| crystal | symmetry | theory | remark | E_form [eV per atom] |
|---|---|---|---|---|
| BaKO6Ti2 | Pmm2 | hybrid DFT (HSE06) | doubtful: it includes the strain energy of another functional's geometry | -2.74 |
| AgAu4Ba2MgZn4 | C2/m | DFT (r2SCAN) | - | -0.49 |
| Pd6YZn | P4/mmm | r²SCAN+rVV10 | doubtful: it includes the strain energy of another functional's geometry | -0.59 |
| Ca2LiNSe | P4/mmm | DFT (PBEsol) | - | -1.28 |
| IrLaRh | Imma | MS-B86bl | doubtful: it includes the strain energy of another functional's geometry | -0.69 |
| VNb4 | C2/m | hybrid DFT (HSE06) | doubtful: it relaxed to a cell whose proportions differ from the given one's by over 8% | 0.05 |
| wolframite-type ScNbO4 | P2/c | SevenNet-l3i5 (machine-learned potential) | - | -3.01 |
| Pt6TaV | Cmmm | hybrid DFT (HSE06) | - | -0.75 |
| ZnCdSSe | Pmc21 | PET-OMAD-S (machine-learned potential) | - | -0.67 |
| AsHf4N2Te | P-6m2 | DFT (r2SCAN) | - | -1.25 |
| ordered In0.4Sc0.2Al0.4N | R3m | DFT (r2SCAN) | - | -0.93 |
| AsISe | P21/m | r²SCAN+D3(BJ) | - | -0.29 |
| Mg5Ti3 | I4/mmm | DFT (r2SCAN) | - | 0.22 |
| Br2HSc | P63/mmc | MACE-MPA-0 (machine-learned potential) | doubtful: it includes the strain energy of another functional's geometry | -1.46 |
| BeBi2K4 | R-3m | WC | - | -0.27 |
| Au2Ba4OS7Sr | Cm | DFT (LDA) | doubtful: it includes the strain energy of another functional's geometry | -1.58 |